Calculated properties

MS2 predicts that a neutral V_Pt center in Pt4Pd5Ge4 (space group P-1) (26-atom host supercell) has a DOS near EF (about ±0.4 eV) of 0.348 states/eV per atom.
MACE-MPA-0 (machine-learned potential) predicts that Mo2N3 (space group Cm) has a V/N of 11.2 Å³ per atom.
OFR2 predicts that a neutral vanadium-on-Ga antisite defect in V2FeGa (space group Ama2) (32-atom cell, μi = μi(pure element)) (remark: doubtful: it includes the strain energy of another functional's geometry) has an energy of formation of 0.75 eV.
r²SCAN gives an In_Sn center in TiSnTe4 (space group I-4) (1 out of 5) a cell parameter a of 6.256 Å, a c lattice constant of 11.48 Å, a ⟨d⟩ from the doped site to its 4 NNs of 2.815 Å and a volumetric strain based on volume per atom of -0.871 %.
HSE06 gives Cs6Li9S2Br13 (space group P1) (far configuration) (remark: doubtful: the cells may differ in a second way, such as a distortion that only some of them made, so their differences needn't come from the stated change) a pair binding energy (negative = bound) of 0.055 eV.
r²SCAN predicts that Al substituting for S in GaS (space group R-3m) (1 in 26) (remark: doubtful: it includes the strain energy of another functional's geometry) has a ΔE_sub of 4.41 eV.
GGA-PBEsol predicts that the (100) surface of Pd8SbP2 (space group C2/m) (3.5 Å film) has a work function φ of 4.72 eV.
r²SCAN predicts that ScPdIn2 (110) (space group C2/m) (9.0 Å thick) has an E_surf of 1.06 J/m^2.